DFT results

DFT (PBEsol) gives SrLiSF (P4/nmm) (remark: without LO-TO splitting) a highest-frequency Γ mode without LO–TO splitting of 465 cm-1.